orthorhombic ordered Nb0.5Ta0.5Si2 (space group F222) / PBE+SOC (remark: doubtful: it includes the strain energy of another functional's geometry) / formation energy per atom: -0.46 eV per atom
cubic LaBaAlTiO6 (space group F-43m) / r²SCAN / formation energy per atom: -3.52 eV per atom